DFT results

PdAu3Sb6 [P3m1] by r2SCAN-L (remark: doubtful: it includes the strain energy of another functional's geometry) => formation energy from the elements 0.04 eV atom⁻¹
A15 Mo3Si [Pm-3n, no. 223] by DFT (PBEsol) => power reflection coefficient at 589 nm 56.07 %, index of refraction n for 589 nm light 4.138, index of refraction n for 193 nm light 1.783, absorption index k at 193 nm 2.683
Co2Ag3Al3 [P4/mmm] by DFT (r2SCAN) => net magnetization 0.27 Bohr magnetons per atom
Zr7Mo [P4/mmm, no. 123] by r2SCAN+SOC => atomic volume 22.2 A^3/atom
orthorhombic InVO4, at 15 GPa by mBEEF => theoretical band gap 2.09 eV
CaMg2Ir [Cmcm, no. 63] by hybrid DFT (HSE06) => DOS near EF (about ±0.2 eV) 0.340 states/eV per atom
TlNbF8 [Amm2, no. 38] by SevenNet-0 (machine-learned potential) => Voigt–Reuss–Hill shear modulus 16.84 GPa, E_Hill 43.08 GPa, Poisson's ratio νH in the Hill approximation 0.279, longitudinal wave velocity of the polycrystalline aggregate 3.293 km/s, transverse acoustic velocity vT in polycrystalline form 1.823 km/s, Debye temperature from elastic constants 246.7 K
TaRh3 [I4/mmm, no. 139] by HSEsol => theoretical band gap 0.00 eV
Zr2MnPt9 [P4/mmm] by hybrid DFT (HSE06) => DOS near EF (about ±0.4 eV) 0.381 states/eV per atom, spin polarization P close to the Fermi level -6.46 %, highest spin magnetic moment among all atomic sites 4.461 μB
VPt4Si5 [P3m1, no. 156], +1.6% biaxial strain in the (0001) plane by hybrid DFT (HSE06) => theoretical band gap 0.00 eV
CrRhTe [Cmcm, no. 63], at 4 GPa by LDA (VWN) => DOS near EF (about ±0.2 eV) 0.509 states/eV per atom
C5N4 [R3c, no. 161] by optB88-vdW => formation energy from the elements 0.68 eV atom⁻¹
γ′-Ni3Al [Pm-3m, no. 221], -0.8% uniaxial strain along [111] by PET-OMat-S (machine-learned potential) => atomic volume 11.2 A^3/atom
zincblende SnTe by DFT-LDA => formation energy from the elements 0.14 eV atom⁻¹ [observed: SnTe (NaCl structure (B1), Fm-3m): formation enthalpy -61.2 kJ/mol, or -0.317 eV/atom (298 K)]
In2S3 [Cc, no. 9], -1.5% uniaxial strain along [010] by CAM-B3LYP => theoretical min. direct gap 5.390 eV [observed: unstrained In2S3 (β, tetragonal, spinel type, I41/amd): smallest direct gap 2.03 eV]
RhNi4 [I4/mmm, no. 139] by rVV10 => DOS near EF (about ±0.2 eV) 1.583 states/eV per atom, spin polarization P close to the Fermi level -61.84 %, Voigt–Reuss–Hill shear modulus 93.85 GPa, E_Hill 243.0 GPa, elastic stiffness c11 333.6 GPa, elastic stiffness c12 104.1 GPa
Pb4SnSe3Te2 [R3m], +1.5% biaxial strain in the (11-20) plane by PET-OMat-S (machine-learned potential) (remark: doubtful: the cells may differ in a second way, such as a distortion that only some of them made, so their differences needn't come from the stated change) => elastic strain energy 1.435 meV/atom, mean in-plane stress (negative in compression) 0.651 GPa
ordered In0.4Al0.6As0.2Sb0.8 [R3m, no. 160] by PET-MAD-S 1.6 (machine-learned potential) => Voigt–Reuss–Hill shear modulus 24.50 GPa, E_Hill 63.10 GPa, elastic stiffness c11 87.13 GPa, elastic stiffness c12 33.03 GPa, elastic stiffness c13 27.53 GPa, elastic stiffness c33 95.03 GPa
Zr2TiPtS8 [P2/m, no. 10], +1.2% uniaxial strain along [010] by HSE06+D3 => theoretical band gap 1.30 eV
AgCu2Sn5 [Cm] by rev-vdW-DF2 => DOS near EF (about ±0.2 eV) 0.398 states/eV per atom
Ga4AlN2As3 [Imm2, no. 44] by PET-MAD-S 1.6 (machine-learned potential) => minimum optical phonon frequency ω_min at the Γ point (imaginary modes negative) 67.32 1/cm
La2Fe4RhB4 [Fmmm, no. 69] by DFT-LDA => DOS near EF (about ±0.4 eV) 0.777 states/eV per atom, spin polarization P close to the Fermi level -37.77 %, highest spin magnetic moment among all atomic sites 1.080 μB
C7H8O2Te [P-1, no. 2], at 4 GPa by r2SCAN+D3(BJ)-ATM (remark: doubtful: the cell isn't fully relaxed) => atomic volume 8.8 A^3/atom
BaAg2CuF8 [I-4, no. 82] by DFT (r2SCAN) => DOS near EF (about ±0.4 eV) 0.250 states/eV per atom, spin polarization P close to the Fermi level 11.97 %, highest spin magnetic moment among all atomic sites 0.714 μB
ordered InP0.25Sb0.75 [R3m, no. 160] by rMS-RPBEl => DOS near EF (about ±0.2 eV) 0.043 states/eV per atom
Y2CuZn4Ga3 [P-4m2, no. 115], +1% biaxial strain in the (100) plane by DFT (PBEsol) => atomic volume 17.4 A^3/atom
In5GaP4Sb2 [Pmm2, no. 25], +0.8% biaxial strain in the (010) plane by DFT (PBEsol) => elastic strain energy 1.006 meV/atom, mean in-plane stress (negative in compression) 0.790 GPa
LaVSe4 [I41/a, no. 88] by DFT (r2SCAN) => bulk elastic modulus 55 GPa
Mn2TaS4 [C2/m, no. 12] by SevenNet-0 (machine-learned potential) => bulk elastic modulus 88 GPa
Co3FeNi2 [P3m1] by DFT (PBEsol) => DOS near EF (about ±0.2 eV) 1.174 states/eV per atom, spin polarization P close to the Fermi level -61.79 %, highest spin magnetic moment among all atomic sites 2.242 μB
Nb3SnS5Se3 [P3m1] by rev-vdW-DF2 => theoretical band gap 0.00 eV
YbBr2 [P-3m1, no. 164] by r2SCAN+rVV10 (remark: 4f levels left out) => hole eff. mass (directional harmonic avg.) 0.973 mₑ